{"formula": "atomic Cl adsorbed on bare Si(100), with buckled dimers (p(2×2))", "case": "coverage 0.85 per nm²", "xc": "RPBE-D3//r2SCAN+rVV10", "remark": "the same calculation in r2SCAN+rVV10 missed its lab check", "adsorption energy, negative when adsorption is favourable [eV]": -3.69, "binding energy relative to ½ Cl2 (negative = more stable than ½ Cl2) [eV]": -2.40}
{"formula": "a-InGaZnO4 at a low density of 5.53 g/cm³", "case": "O atom (neighbours Ga at 1.87 Å (which has 4 O), Zn at 1.88 Å (4 O), Ga at 2.07 Å (5 O), Zn at 2.20 Å (4 O)), quenched sample no. 2, free of defects", "xc": "r2SCAN ΔSCF", "remark": "not checked against measurements; a learned potential made the glass", "O 1s core-level shift (CLS) from the mean O binding energy in the pristine film [eV]": 0.49}
{"formula": "formation of the CF2I⁺/CF3⁻ ion pair in electron collisions with free C2F5I molecules", "case": "parent molecule: pentafluoroiodoethane", "xc": "CCSD(T)//ωB97X-D3(BJ)", "remark": "not checked against measurements", "minimum energy thermochemically required for the reaction at 0 K [eV]": 10.21}
{"formula": "Hf-doped wurtzite ZnO with Hf on 4.17% of cation sites and charge-compensating vacancies on 4.17% of cation sites", "case": "fully relaxed, single Zn44Hf2O48 SQS", "xc": "r2SCAN", "remark": "not checked against measurements", "stiffened longitudinal acoustic velocity along c [km s⁻¹]": 5.38}
{"formula": "aqueous conversion of [Hg(C6H5N3)(OH)(H2O)2]⁺ (distorted seesaw, singlet, ligand bound by 1 ring N, protonated at ring N) to [Hg(C6H5N3)(OH)]⁺ (linear, singlet, ligand bound by 1 ring N, protonated at ring N)", "case": "balanced by liquid water; ligand, in any protonation state: benzotriazole", "xc": "PBE0-D3(BJ)/SMD//B3LYP-D4 with no outer waters", "remark": "not checked against measurements", "change in standard Gibbs free energy at 25 °C [kJ/mol]": -16.2}
{"formula": "gas-phase ion-pair formation e⁻ + GaEt → Ga⁺ + C2H5⁻ + e⁻", "xc": "r2SCAN-D4//ωB97X-D3(BJ)", "remark": "not checked against measurements", "minimum energy thermochemically required for the reaction at 0 K [eV]": 8.81}
{"formula": "Ag 5-mer on monolayer hexagonal BN", "case": "lowest-energy structure found, unreacted with the surface", "xc": "PBEsol", "remark": "the same calculation in r2SCAN+rVV10 missed its lab check; the program warned about an electronic state", "energy gain per atom on clustering of isolated adatoms (positive if clustering is favorable) [eV]": 1.39, "detachment energy of one atom to an isolated adatom [eV]": 1.54, "formation energy per atom with respect to bulk metal [eV]": 1.57, "cluster binding energy per atom with respect to atoms in vacuum (> 0 if bound) [eV]": 1.52, "dissociation energy into adsorbed 3-atom and 2-atom clusters [eV]": 1.61}
{"formula": "gaseous ZnCl(NC4H8)", "case": "name: chloro(pyrrolidino)zinc", "xc": "ωB97M-V//ωB97X-D3(BJ)", "contribution of zinc 4s atomic orbitals to the molecular orbital holding the excess electron in the relaxed anion [%]": 52, "contribution of chlorine 3p atomic orbitals to the molecular orbital holding the excess electron in the relaxed anion [%]": 9, "contribution of nitrogen 2p atomic orbitals to the molecular orbital holding the excess electron in the relaxed anion [%]": 8, "fraction of the excess-electron orbital not spanned by the occupied free-atom shells at the anion equilibrium geometry [%]": 23, "root-mean-square (RMS) radius of the orbital occupied by the extra electron in the geometry-optimized anion [Å]": 2.1}
{"formula": "unsupported 6-cation-layer Hf0.5Zr0.5O2 (100) slab cleaved from the centrosymmetric orthorhombic Pbcn phase", "case": "layered order with alternate Hf and Zr planes, 4.9 × 5.7 × 5.2 Å reference cell for indices, -3% biaxial lattice strain, no surface passivation", "xc": "PBEsol on r2SCAN+rVV10 geometries", "remark": "not checked against measurements; the film left that phase as it relaxed, and what it became depends on the search", "surface excess energy per unit area, averaged over both sides and referenced to the equally strained crystal [J m⁻²]": 1.277, "ΔE vs. unstrained bulk m-phase (P21/c) [meV per cation]": 539.4, "size of the vacuum-level shift from one face to the other [eV]": 0.00}
{"formula": "SiBr3Cl* → SiBr3* + Cl* on the Si-terminated tetragonal MoSi2(112) surface", "xc": "harmonic transition-state theory on optB88-vdW//rev-vdW-DF2", "remark": "the same calculation in rev-vdW-DF2 missed its lab check on barriers", "log10 of the forward rate coefficient in s⁻¹ at 200 °C": 7.2, "log10 of the forward rate coefficient in s⁻¹ at 300 °C": 8.3, "log10 of the forward rate coefficient in s⁻¹ at 400 °C": 9.1, "300 °C reverse rate constant per site at unit coverages, log10(k/s⁻¹)": -5.4, "log10 of the reactive sticking coefficient at 300 °C": -3.5}
{"formula": "wurtzite-structure AlN containing 6.25 at.% zinc and 2.08 at.% molybdenum relative to total cations", "case": "0 GPa, Al44Zn3MoN48 quasirandom supercell, single configuration, one polar domain", "xc": "HSE06", "remark": "not checked against measurements", "elastic stiffness coefficient c11 (Voigt notation) [GPa]": 386, "elastic stiffness coefficient c12 (Voigt notation) [GPa]": 139, "elastic stiffness coefficient c13 (Voigt notation) [GPa]": 108, "elastic stiffness coefficient c33 (Voigt notation) [GPa]": 347, "elastic stiffness coefficient c44 (Voigt notation) [GPa]": 113}
{"formula": "dissociation of adsorbed HCOOH into adsorbed COOH and H on F-precovered Mo(110) (10.7 F atoms per nm²)", "case": "1.12 nm² of surface per periodic cell", "xc": "RPBE//rev-vdW-DF2", "remark": "not checked against measurements; the layer rearranges into a higher form than its reference, and a lower one may exist; the layer has a lower arrangement that the search missed", "reaction energy with each species adsorbed separately [eV]": -0.78}
{"formula": "O vacancy near the monoclinic-HfO2(001)/amorphous-SiO2 interface", "case": "6.0 Å into the amorphous SiO2 from interface 1, total charge 0, reaction: Si-Si + a free H atom → Si• + H-Si, or a bridge of H", "xc": "HSE06", "remark": "one path at one site in one model; not checked against measurements", "forward activation energy [eV]": 0.09, "back-reaction barrier, E_b,rev [eV]": 0.68, "ΔE = E_final − E_initial [eV]": -0.60}
{"formula": "pristine α-Al2O3(0001)", "case": "ordered monolayer of the alcohol C18H38O (R-OH → RO* + H*, R = octadecyl, H* on a surface anion)", "xc": "rev-vdW-DF2", "remark": "this kind of calculation missed its lab check", "packing density with the lowest energy per molecule among 2.56, 3.41 and 5.11 [molecules/nm²]": 3.41}
{"formula": "aqueous species Zn(NH3)3(H2O)3²⁺", "case": "octahedral, spin multiplicity 1", "xc": "B3LYP-D4/C-PCM with 12 explicit outer waters", "⟨r(Zn–NH₃)⟩ [Å]": 2.142, "mean Zn–O(aqua) distance [Å]": 2.227, "H-bond count with outer waters (solute as donor)": 7, "number of hydrogen bonds accepted from outer-sphere water molecules": 2}
{"formula": "OH-covered amorphous SiO2 (4.1 nm⁻²)", "case": "etch step (*O)2SiF(OH) + HF(g) + HF(g) → (*O)SiF2(OH) + *OH + HF(g) (HF breaking the Si-O back bond, with a second HF as the proton's relay), Si site with initial d(Si–F) = 1.59 Å and d(Si–O) = 1.59, 1.61, 1.63 Å, 1.45 nm² supercell", "xc": "RPBE//r2SCAN+rVV10", "remark": "r2SCAN+rVV10 missed its lab check on barriers; a better way to the gas may need less; one patch of a glass that a learned potential made; one site of one small amorphous model; the reference surface relaxed to a lower form; the surface is metastable, as it has a lower form", "effective barrier including desorption, defined as the largest rise from any state to a later state [eV]": 1.05}
{"formula": "gaseous PGMEA", "case": "name: 1-methoxy-2-propyl acetate", "xc": "binary-encounter-Bethe (BEB) theory on Hartree-Fock orbitals with an ωB97M-V threshold", "maximum total electron-impact ionization cross section [Å²]": 18.2}
{"formula": "an adatom of Au on free-standing monolayer 1T-HfSe2", "xc": "r2SCAN+rVV10", "stable charge state at midgap Fermi level [e]": 1}
{"formula": "N6 Ta5", "sg": "P63/mcm, hexagonal", "case": "crystal structure from r2SCAN", "xc": "LAK", "G/A (ballistic) across (0001) [×10¹⁵ S/m²]": 0.487, "G/A (ballistic) across (10-10) [×10¹⁵ S/m²]": 0.363, "G/A (ballistic) across (11-20) [×10¹⁵ S/m²]": 0.360, "G/A (ballistic) across (10-11) [×10¹⁵ S/m²]": 0.400}
{"formula": "ionizing electron–HCNH collision in the gas phase that yields the NH cation, a neutral CH fragment and 2 free electrons", "case": "parent molecule: iminomethyl radical", "xc": "r2SCAN-D4//ωB97X-D3(BJ)", "remark": "not checked against measurements; a ground state's spin is unsure", "minimum energy thermochemically required for the reaction at 0 K [eV]": 20.77}
{"formula": "Cu2 O1", "sg": "Pn-3m, cubic", "case": "La_Cu center, atoms exchanged with reservoirs of the pure elements", "xc": "HSE06", "remark": "a hybrid suits this metal reservoir poorly; not checked against measurements", "ΔH_f (E_F = E_VBM + E_g/2) [eV]": -2.40, "most stable charge state with the Fermi level at midgap [e]": 2, "formation energy E_f of the defect with charge +2 for a Fermi level at the top of the valence band [eV]": -4.43, "formation energy E_f of the defect with charge +1 for a Fermi level at the top of the valence band [eV]": -3.16}
{"formula": "the reaction AlCl* → Al* + Cl* on Al-terminated RuAl(100)", "xc": "optB88-vdW//rev-vdW-DF2", "remark": "this method puts whole depositions too far uphill", "reaction energy with each species adsorbed separately [eV]": -0.11}
{"formula": "layered hexagonal AlN co-doped with 25 cat% Ca and 25 cat% Ti, held flat", "case": "fully relaxed, single Al24Ca12Ti12N48 SQS", "xc": "r2SCAN+rVV10", "remark": "not checked against measurements", "relative energy with respect to the wurtzite phase [meV per formula unit]": 135.6}
{"formula": "Ti_Si defect in the topmost plane of the Si-terminated (111) surface of CoSi2", "case": "off-site relaxation of Ti", "xc": "rev-vdW-DF2", "remark": "this method missed its lab check on pure metals; the thin clean slab is slightly more stable with its upper planes slid", "substitution energy E_sub (Ti on the Si site, elemental solid reference states) [eV]": -0.09, "energy change on moving the impurity to this site from an equivalent site 6.1 Å below the surface [eV]": 0.15}
{"formula": "gas-phase reaction [WOCl4]2 → 2 WOCl4", "xc": "r2SCAN-D4//PBE0-D3(BJ)", "remark": "not checked against measurements", "298 K dissociation enthalpy [kJ/mol]": 33.5}
{"formula": "amorphous InGaZnO_x (In/Ga/Zn molar ratio 3/1/2)", "case": "O atom (bonded to 4 In; 3.61 Å from the defect) at interstitial H (charge -1; as a hydroxyl; nearest metals In at 2.4 Å, In at 2.5 Å, Ga at 2.6 Å, Zn at 2.7 Å and Zn at 2.8 Å)", "xc": "r2SCAN", "remark": "such values missed their lab check; a learned potential made the glass; metals trap two of the electrons, and in HSE06 such forms are almost never as stable as charge +1", "electric quadrupole coupling constant C_Q of the O-17 nucleus [MHz]": -0.90, "asymmetry parameter η of the electric field gradient tensor": 0.33}
{"formula": "HfO2", "sg": "P21/c", "case": "baddeleyite structure, axes a < b < c, β = 100°, in biaxial tension in (001), equal strains in the plane, free along its normal", "xc": "RPBE", "mean in-plane Cauchy stress at a biaxial strain of 0.8% [GPa]": 2.92, "mean in-plane Cauchy stress at a biaxial strain of 1.4% [GPa]": 5.01, "mean in-plane Cauchy stress at a biaxial strain of 1.7% [GPa]": 6.00, "mean in-plane Cauchy stress at a biaxial strain of 2% [GPa]": 6.98, "mean in-plane Cauchy stress at a biaxial strain of 2.5% [GPa]": 8.49, "mean in-plane Cauchy stress at a biaxial strain of 3% [GPa]": 9.84}
{"formula": "Si36N22C28H54 model of a-SiCN:H at 39 at% H", "case": "one Ne atom, one cell's bottleneck, ring composition 12 Si, 5 C, 7 N, center 1.75 Å from the nearest unperturbed host atom, shortest guest–host distance 2.01 Å (Ne–H)", "xc": "r2SCAN on r2SCAN+rVV10 geometries", "remark": "not checked against measurements; the glass is a bond-switching model", "energy barrier for permeation from the gas phase to the highest saddle point on the most favourable path through the glass [eV]": 0.76, "E_a for diffusion (highest transition state on the easiest route through the glass vs. the most stable site) [eV]": 0.81}
{"formula": "near-interface V_O in a HfO2/SiO2/Si(001) heterostructure", "case": "1.1 Å into the amorphous SiO2 from interface 1, the upper (001) face of Si against SiO2, total charge 0, reaction: Si-Si + HF → Si-F + H-Si", "xc": "r2SCAN", "remark": "one path at one site in one model; may include a change elsewhere in the stack; not checked against measurements", "forward activation energy [eV]": 0.88, "back-reaction barrier, E_b,rev [eV]": 3.42, "ΔE = E_final − E_initial [eV]": -2.53}
{"formula": "rearranged form of bare β-Si3N4(0001), after replacing 1.3 N per nm² by 3 Cl each", "case": "removal of one surface atom as SiCl4(g), 1.50 nm² cell", "xc": "rev-vdW-DF2//r2SCAN+rVV10", "remark": "not checked against measurements; a rebuilt layer, which a real surface needn't reach; an upper bound", "lowest-energy removal cost among the sites examined, any ligands taken off the surface [eV]": 9.38}
{"formula": "Mg-doped polar orthorhombic HfO2 (Pca2₁) with Mg on 3.12% of cation sites and charge-compensating vacancies on 1.56% of O sites", "case": "ε_xx = ε_yy = +2% referred to the polar phase's (111) plane, this phase's own lowest-energy orientation, one SQS realization, Hf31MgO63", "xc": "r2SCAN", "remark": "not checked against measurements", "min(a_pc, b_pc, c_pc) [Å]": 5.072, "intermediate pseudo-cubic cell parameter [Å]": 5.098, "longest pseudocubic axis [Å]": 5.295}
{"formula": "N_O-H complex near the a-HfO2/a-InGaZn4O7 interface", "case": "depth in a-InGaZn4O7 = 2.7 Å, relative to interface 1", "xc": "r2SCAN", "remark": "one site in one model; includes a wider rearrangement of the stack; the passivant doesn't stay bonded at the defect; binding against interstitial H probably comes from the glass's unlike sites, not an attraction; not checked against measurements", "binding energy versus interstitial H 5.8 Å into amorphous InGaZn4O7, positive if bound, E_F at the center of the a-InGaZn4O7 band gap [eV]": 0.57}